Calculated properties

When Sr on the Zn site in indium gallium zinc oxide (ZnInGaO<sub>4</sub>) (R3m) (ordered model, neutral, 1e20 defects/cm³) is calculated with r2SCAN + T-matrix and Boltzmann transport (remark: this method missed its lab check; the real, disordered material conducts heat much less well), the in-plane (⊥ c) lattice thermal conductivity at 300 K is 17.8 W/(m·K) and the lattice thermal conductivity along the c axis at 300 K is 11.2 W/(m·K).